Calculated properties

In<sub>2</sub>Te<sub>2</sub>Se (I4<sub>1</sub>md, tetragonal)
functional: HSE06 + SOC
n<sub>i</sub>(900 K): 1.2e+15 cm⁻³